Calculated properties

At the HSE06 + spin-orbit coupling level, the AlSb/In$_x$Al$_{1-x}$Sb (x = 0.125) heterojunction grown on GaSb(001) shows a barrier height for electrons going from AlSb to In$_{0.125}$Al$_{0.875}$Sb of 0.001 eV, a barrier height for holes going from AlSb to In$_{0.125}$Al$_{0.875}$Sb of -0.106 eV, a calculated band gap E$_g$ of AlSb of 1.456 eV and a calculated band gap E$_g$ of In$_{0.125}$Al$_{0.875}$Sb of 1.352 eV.
According to HSE06 + spin-orbit coupling, the MgS$_{1-x}$Te$_x$ (x = 0.1875)/ZnSe$_{1-x}$Te$_x$ (x = 0.375) heterojunction grown on MgS$_{0.1875}$Se$_{0.8125}$(001) has a barrier height for electrons going from MgS$_{0.8125}$Te$_{0.1875}$ to ZnSe$_{0.625}$Te$_{0.375}$ of -0.427 eV, a barrier height for holes going from MgS$_{0.8125}$Te$_{0.1875}$ to ZnSe$_{0.625}$Te$_{0.375}$ of -1.007 eV, a calculated band gap E$_g$ of MgS$_{0.8125}$Te$_{0.1875}$ of 3.277 eV and a calculated band gap E$_g$ of ZnSe$_{0.625}$Te$_{0.375}$ of 1.843 eV.
According to HSE06 + spin-orbit coupling, the Hg$_x$Mg$_{1-x}$Te (x = 0.1875)/Cd$_x$Mg$_{1-x}$Te (x = 0.875) heterojunction grown on Cd$_{0.8125}$Mg$_{0.1875}$Te(001) has a barrier height for electrons going from Hg$_{0.1875}$Mg$_{0.8125}$Te to Cd$_{0.875}$Mg$_{0.125}$Te of -0.235 eV, a barrier height for holes going from Hg$_{0.1875}$Mg$_{0.8125}$Te to Cd$_{0.875}$Mg$_{0.125}$Te of -0.329 eV, a calculated band gap E$_g$ of Hg$_{0.1875}$Mg$_{0.8125}$Te of 2.021 eV and a calculated band gap E$_g$ of Cd$_{0.875}$Mg$_{0.125}$Te of 1.457 eV.
According to a dielectric-dependent hybrid + spin-orbit coupling, the β-(Al$_x$In$_{1-x}$)$_2$O$_3$ (x = 0.75)/β-(Al$_x$Ga$_{1-x}$)$_2$O$_3$ (x = 0.25) heterojunction grown on β-Al$_{1.5}$In$_{0.5}$O$_3$(001) has a barrier height for electrons going from β-Al$_{1.5}$In$_{0.5}$O$_3$ to β-Al$_{0.5}$Ga$_{1.5}$O$_3$ of -0.395 eV, a calculated band gap E$_g$ of β-Al$_{1.5}$In$_{0.5}$O$_3$ of 6.105 eV and a calculated band gap E$_g$ of β-Al$_{0.5}$Ga$_{1.5}$O$_3$ of 5.385 eV.
At the HSE06 + spin-orbit coupling level, the Al$_x$Ga$_{1-x}$P (x = 0.5)/AlP heterojunction grown on Al$_{0.5}$Ga$_{0.5}$P(001) shows a barrier height for electrons going from Al$_{0.5}$Ga$_{0.5}$P to AlP of -0.306 eV, a barrier height for holes going from Al$_{0.5}$Ga$_{0.5}$P to AlP of 0.300 eV, a calculated band gap E$_g$ of Al$_{0.5}$Ga$_{0.5}$P of 2.233 eV and a calculated band gap E$_g$ of AlP of 2.227 eV.
At the HSE06 + spin-orbit coupling level, the GaSb/In$_{0.0625}$Al$_{0.0625}$Ga$_{0.875}$Sb heterojunction grown on InAs(110) shows a barrier height for electrons going from GaSb to In$_{0.0625}$Al$_{0.0625}$Ga$_{0.875}$Sb of -0.002 eV, a barrier height for holes going from GaSb to In$_{0.0625}$Al$_{0.0625}$Ga$_{0.875}$Sb of -0.006 eV, a calculated band gap E$_g$ of GaSb of 0.619 eV and a calculated band gap E$_g$ of In$_{0.0625}$Al$_{0.0625}$Ga$_{0.875}$Sb of 0.611 eV.
According to a dielectric-dependent hybrid + spin-orbit coupling, BiSc0.25Lu0.75O3/Ba0.5Sr0.5Zr0.5Ti0.5O3 on Ba0.5Sr0.5Zr0.5Ti0.5O3(001) (remark: this method failed a lab check: barrier for electrons) has a barrier height for electrons going from BiSc$_{0.25}$Lu$_{0.75}$O$_3$ to Ba$_{0.5}$Sr$_{0.5}$Zr$_{0.5}$Ti$_{0.5}$O$_3$ of -0.424 eV.
At the HSE06 + spin-orbit coupling level, the In$_x$Ga$_{1-x}$Sb (x = 0.25)/InAs heterojunction grown on AlSb(001) shows a barrier height for electrons going from In$_{0.25}$Ga$_{0.75}$Sb to InAs of -0.744 eV, a barrier height for holes going from In$_{0.25}$Ga$_{0.75}$Sb to InAs of 0.573 eV, a calculated band gap E$_g$ of In$_{0.25}$Ga$_{0.75}$Sb of 0.346 eV and a calculated band gap E$_g$ of InAs of 0.175 eV.
According to HSE06 + spin-orbit coupling, GaAs/Al0.375Ga0.625As on GaP0.625Sb0.375(001) has a barrier height for electrons going from GaAs to Al$_{0.375}$Ga$_{0.625}$As of 0.292 eV, a barrier height for holes going from GaAs to Al$_{0.375}$Ga$_{0.625}$As of 0.224 eV, a calculated band gap E$_g$ of GaAs of 1.215 eV and a calculated band gap E$_g$ of Al$_{0.375}$Ga$_{0.625}$As of 1.731 eV.
At the HSE06 + spin-orbit coupling level, the CdSe$_{1-x}$Te$_x$ (x = 0.0625)/MgSe heterojunction grown on ZnTe(001) shows a barrier height for electrons going from CdSe$_{0.9375}$Te$_{0.0625}$ to MgSe of 1.251 eV, a barrier height for holes going from CdSe$_{0.9375}$Te$_{0.0625}$ to MgSe of 0.848 eV, a calculated band gap E$_g$ of CdSe$_{0.9375}$Te$_{0.0625}$ of 1.289 eV and a calculated band gap E$_g$ of MgSe of 3.387 eV.
At the HSE06 + spin-orbit coupling level, In0.3125Al0.6875Sb/In0.625Ga0.375As on GaSb(001) shows a barrier height for electrons going from In$_{0.3125}$Al$_{0.6875}$Sb to In$_{0.625}$Ga$_{0.375}$As of -1.358 eV, a barrier height for holes going from In$_{0.3125}$Al$_{0.6875}$Sb to In$_{0.625}$Ga$_{0.375}$As of 0.306 eV, a calculated band gap E$_g$ of In$_{0.3125}$Al$_{0.6875}$Sb of 1.220 eV and a calculated band gap E$_g$ of In$_{0.625}$Ga$_{0.375}$As of 0.168 eV.
According to a dielectric-dependent hybrid + spin-orbit coupling, the LaInO$_3$/BiGa$_x$In$_{1-x}$O$_3$ (x = 0.25) heterojunction grown on BiGa$_{0.25}$In$_{0.75}$O$_3$(001) (remark: this method failed a lab check: barrier for electrons) has a barrier height for electrons going from LaInO$_3$ to BiGa$_{0.25}$In$_{0.75}$O$_3$ of -0.776 eV.
According to HSE06 + spin-orbit coupling, the CdS/Hg$_{0.3125}$Mg$_{0.6875}$S$_{0.875}$Te$_{0.125}$ heterojunction grown on InP(001) has a barrier height for electrons going from CdS to Hg$_{0.3125}$Mg$_{0.6875}$S$_{0.875}$Te$_{0.125}$ of 0.276 eV, a barrier height for holes going from CdS to Hg$_{0.3125}$Mg$_{0.6875}$S$_{0.875}$Te$_{0.125}$ of -0.288 eV, a calculated band gap E$_g$ of CdS of 2.092 eV and a calculated band gap E$_g$ of Hg$_{0.3125}$Mg$_{0.6875}$S$_{0.875}$Te$_{0.125}$ of 2.080 eV.
At the HSE06 + spin-orbit coupling level, Ge/Hg0.1875Zn0.1875Mg0.625S0.625Se0.375 on GaAs(110) (remark: this method failed a lab check: barrier for electrons) shows a barrier height for electrons going from Ge to Hg$_{0.1875}$Zn$_{0.1875}$Mg$_{0.625}$S$_{0.625}$Se$_{0.375}$ of -0.140 eV.
At the HSE06 + spin-orbit coupling level, the InSb/In$_x$Al$_{1-x}$Sb (x = 0.75) heterojunction grown on InSb(001) shows a barrier height for electrons going from InSb to In$_{0.75}$Al$_{0.25}$Sb of 0.255 eV, a barrier height for holes going from InSb to In$_{0.75}$Al$_{0.25}$Sb of 0.055 eV, a calculated band gap E$_g$ of InSb of 0.077 eV and a calculated band gap E$_g$ of In$_{0.75}$Al$_{0.25}$Sb of 0.387 eV.
According to HSE06 + spin-orbit coupling, the Al$_x$Ga$_{1-x}$Sb (x = 0.5625)/AlAs$_{1-x}$Sb$_x$ (x = 0.9375) heterojunction grown on InAs(001) has a barrier height for electrons going from Al$_{0.5625}$Ga$_{0.4375}$Sb to AlAs$_{0.0625}$Sb$_{0.9375}$ of 0.000 eV, a barrier height for holes going from Al$_{0.5625}$Ga$_{0.4375}$Sb to AlAs$_{0.0625}$Sb$_{0.9375}$ of 0.241 eV, a calculated band gap E$_g$ of Al$_{0.5625}$Ga$_{0.4375}$Sb of 1.224 eV and a calculated band gap E$_g$ of AlAs$_{0.0625}$Sb$_{0.9375}$ of 1.465 eV.
At the a dielectric-dependent hybrid + spin-orbit coupling level, the β-Al$_x$In$_{1-x}$GaO$_3$ (x = 0.75)/β-(Al$_x$Ga$_{1-x}$)$_2$O$_3$ (x = 0.25) heterojunction grown on β-Al$_{0.75}$Ga$_{1.25}$O$_3$(001) shows a barrier height for electrons going from β-Al$_{0.75}$In$_{0.25}$GaO$_3$ to β-Al$_{0.5}$Ga$_{1.5}$O$_3$ of 0.017 eV, a calculated band gap E$_g$ of β-Al$_{0.75}$In$_{0.25}$GaO$_3$ of 5.610 eV and a calculated band gap E$_g$ of β-Al$_{0.5}$Ga$_{1.5}$O$_3$ of 5.611 eV.
At the a dielectric-dependent hybrid + spin-orbit coupling level, BiSc0.5Lu0.5O3/Sr0.5Pb0.5SnO3 on BiSc0.5Lu0.5O3(001) (remark: this method failed a lab check: barrier for electrons) shows a barrier height for electrons going from BiSc$_{0.5}$Lu$_{0.5}$O$_3$ to Sr$_{0.5}$Pb$_{0.5}$SnO$_3$ of -0.685 eV.
According to HSE06 + spin-orbit coupling, GaAs0.625P0.375/GaAs on AlAs(110) has a barrier height for electrons going from GaAs$_{0.625}$P$_{0.375}$ to GaAs of -0.115 eV, a barrier height for holes going from GaAs$_{0.625}$P$_{0.375}$ to GaAs of -0.115 eV, a calculated band gap E$_g$ of GaAs$_{0.625}$P$_{0.375}$ of 1.496 eV and a calculated band gap E$_g$ of GaAs of 1.266 eV.
At the HSE06 + spin-orbit coupling level, the In$_{0.125}$Al$_{0.25}$Ga$_{0.625}$P$_{0.125}$Sb$_{0.875}$/GaSb heterojunction grown on AlAs$_{0.125}$Sb$_{0.875}$(001) shows a barrier height for electrons going from In$_{0.125}$Al$_{0.25}$Ga$_{0.625}$P$_{0.125}$Sb$_{0.875}$ to GaSb of -0.097 eV, a barrier height for holes going from In$_{0.125}$Al$_{0.25}$Ga$_{0.625}$P$_{0.125}$Sb$_{0.875}$ to GaSb of -0.157 eV, a calculated band gap E$_g$ of In$_{0.125}$Al$_{0.25}$Ga$_{0.625}$P$_{0.125}$Sb$_{0.875}$ of 0.852 eV and a calculated band gap E$_g$ of GaSb of 0.598 eV.
According to HSE06 + spin-orbit coupling, Hg0.3125Zn0.6875S0.375Te0.625/MgS0.4375Se0.5625 on InP(001) has a barrier height for electrons going from Hg$_{0.3125}$Zn$_{0.6875}$S$_{0.375}$Te$_{0.625}$ to MgS$_{0.4375}$Se$_{0.5625}$ of 0.928 eV, a barrier height for holes going from Hg$_{0.3125}$Zn$_{0.6875}$S$_{0.375}$Te$_{0.625}$ to MgS$_{0.4375}$Se$_{0.5625}$ of 1.804 eV, a calculated band gap E$_g$ of Hg$_{0.3125}$Zn$_{0.6875}$S$_{0.375}$Te$_{0.625}$ of 0.997 eV and a calculated band gap E$_g$ of MgS$_{0.4375}$Se$_{0.5625}$ of 3.729 eV.
At the HSE06 + spin-orbit coupling level, the In$_{0.0625}$Ga$_{0.9375}$As$_{0.125}$P$_{0.875}$/GaP heterojunction grown on Al$_{0.8125}$Ga$_{0.1875}$P(001) shows a barrier height for electrons going from In$_{0.0625}$Ga$_{0.9375}$As$_{0.125}$P$_{0.875}$ to GaP of -0.038 eV, a barrier height for holes going from In$_{0.0625}$Ga$_{0.9375}$As$_{0.125}$P$_{0.875}$ to GaP of 0.107 eV, a calculated band gap E$_g$ of In$_{0.0625}$Ga$_{0.9375}$As$_{0.125}$P$_{0.875}$ of 2.093 eV and a calculated band gap E$_g$ of GaP of 2.163 eV.
At the a dielectric-dependent hybrid + spin-orbit coupling level, the PbZrO$_3$/KTa$_x$Nb$_{1-x}$O$_3$ (x = 0.75) heterojunction grown on BiScO$_3$(001) (remark: this method failed a lab check: barrier for electrons) shows a barrier height for electrons going from PbZrO$_3$ to KTa$_{0.75}$Nb$_{0.25}$O$_3$ of -0.812 eV.
According to HSE06 + spin-orbit coupling, the In$_{0.4375}$Al$_{0.5625}$As$_{0.125}$P$_{0.875}$/Al$_x$Ga$_{1-x}$As (x = 0.625) heterojunction grown on GaAs(001) has a barrier height for electrons going from In$_{0.4375}$Al$_{0.5625}$As$_{0.125}$P$_{0.875}$ to Al$_{0.625}$Ga$_{0.375}$As of 0.196 eV, a barrier height for holes going from In$_{0.4375}$Al$_{0.5625}$As$_{0.125}$P$_{0.875}$ to Al$_{0.625}$Ga$_{0.375}$As of -0.352 eV, a calculated band gap E$_g$ of In$_{0.4375}$Al$_{0.5625}$As$_{0.125}$P$_{0.875}$ of 2.110 eV and a calculated band gap E$_g$ of Al$_{0.625}$Ga$_{0.375}$As of 1.955 eV.